Computed values

Compound; Space group; Functional; Volume per atom [Å3/atom]
Pr4SbTe3; I4/mmm; r2SCAN+rVV10; 33